| compound | space group | system | functional | remark | Eb of interstitial H to the vacancy (no ZPE, Eb > 0 for attraction) [eV] | zero-point-corrected vacancy binding energy E_bind of interstitial H (ZPE from r2SCAN, positive when binding is favorable) [eV] |
|---|---|---|---|---|---|---|
| TaTiN2 | I4_1/amd, tetragonal | hydrogen trapped by the tantalum vacancy, H with 1 NN N, one host atom moved: Ti_Ti → Ti_Ta | PBEsol on rescaled r2SCAN geometries | not checked against measurements; the real crystal is probably full of vacancies, unlike this ideal one; the lone vacancy reconstructs, with one Ti atom moved from its own site to a site of Ta | 1.68 | 1.66 |